Computed values

Task: estimate the HSE06 on r2SCAN geometries result for an In atom (bonded to 5 O; 3.77 Å from the defect) at an O vacancy (charge 0; the missing O was bonded to 1 In, 1 Ga and 1 Zn; nearest metals Ga at 1.8 Å, In at 2.1 Å, Zn at 2.4 Å, Ga at 2.8 Å and Ga at 3.2 Å) in amorphous InGaZnO4 (remark: such values missed their lab check, which had only other elements; a learned potential made the glass; it may ionize in a larger cell).
Answer: ¹¹⁵In NMR quadrupolar coupling parameter C_Q 121 MHz